Simulation summary

Calculations on a surface Hf atom (bonded to 7 O and F; 5.5 Å below the adsorbate-free surface's top heavy atom) beside intact adsorbed NMe3 on fluorinated monoclinic HfO2(-111), with 18.3 F per nm² (coverage 0.76 per nm²) with r2SCAN ΔSCF on r2SCAN+rVV10 geometries (remark: its lab check passed, but had no case like this; the surface is metastable, as it has a lower form; its calibration, in a metal, may not carry over; a bond of the surface opens; less sure for a transition metal in a compound) yield an EB(Hf 4f7/2) (adsorbate-free surface E_vac = 0, calibrated to one experimental line) of 23.91 eV.
Calculations on a Hf atom (in Cl3H5HfN3Ti; bonded to 3 N, and to 3 N of the surface) of the adsorbed product of the step Hf-N-H* + TiCl4 → Hf-N-TiCl3* + HCl (earlier: HfCl4 binds at N-H and loses Cl as HCl, then NH3 replaces the grafted group's Cl with NH2, releasing HCl (three times)) on (0001) surface of β-Si3N4 with NH2 and NH coverages of 6.0 and 6.0 nm⁻² (θ = 0.67 nm⁻²) with PBEsol ΔSCF on r2SCAN+rVV10 geometries (remark: its lab check passed, but had no case like this; its calibration, in a metal, may not carry over; the product may have lower forms; less sure for a transition metal in a compound) yield an EB(Hf 4f7/2) (adsorbate-free surface E_vac = 0, calibrated to one experimental line) of 19.21 eV.
With r2SCAN ΔSCF on r2SCAN+rVV10 geometries, we obtain for a Hf atom (in Cl3Hf; bonded to 3 Cl, and to 2 O and W of the surface) of the adsorbed product of the step HfCl4 → HfCl3* + Cl* on W(110) surface with a 1/2 ML (2×1) oxygen overlayer in threefold sites (θ = 0.88 nm⁻²) (remark: its lab check passed, but had no case like this; its calibration, in a metal, may not carry over; the product may have lower forms; less sure for a transition metal in a compound) a binding energy of the Hf 4f7/2 photoemission line (zero at the Fermi level, calibrated using one measured line) of 16.39 eV.
With r2SCAN ΔSCF on r2SCAN+rVV10 geometries, we obtain for a Hf atom (bonded to 2 H and 12 C) of intact adsorbed HfCp2Me2 on amorphous SiO2 after drying, with 1.4 free OH/nm² and exposed, strained Si centers (θ = 0.69 nm⁻²) (remark: its lab check passed, but had no case like this; one small patch, and a learned potential made the glass; the surface is metastable, as it has a lower form; partly dissociated, with a bond stretched by over 18%; its calibration, in a metal, may not carry over; at best metastable, as a reacted form is lower; less sure for a transition metal in a compound) an EB(Hf 4f7/2) (adsorbate-free surface E_vac = 0, calibrated to one experimental line) of 22.85 eV.
Calculations on a Hf atom (bonded to 4 I, and to 2 O of the surface) of intact adsorbed HfI4 on hydroxylated anatase TiO2(001) at a terminal OH coverage of 4.7 nm⁻² (θ = 0.78 nm⁻²) with PBEsol ΔSCF on r2SCAN+rVV10 geometries (remark: its lab check passed, but had no case like this; the real surface's full reconstruction is left out; its calibration, in a metal, may not carry over; less sure for a transition metal in a compound) yield an EB(Hf 4f7/2) (adsorbate-free surface E_vac = 0, calibrated to one experimental line) of 21.95 eV.
With PBEsol ΔSCF on r2SCAN+rVV10 geometries, we obtain for a Hf atom (bonded to 4 N, and to N of the surface) of intact adsorbed Hf(NEtMe)4 on distorted, bare (100) slab of cubic TaN (θ = 0.65 nm⁻²) (remark: its lab check passed, but had no case like this; the thin slab distorts; the surface is metastable, as it has a lower form; the slab is probably too thin, so it may be 0.4 eV off; its calibration, in a metal, may not carry over; less sure for a transition metal in a compound) a binding energy of the Hf 4f7/2 photoemission line (zero at the Fermi level, calibrated using one measured line) of 15.60 eV.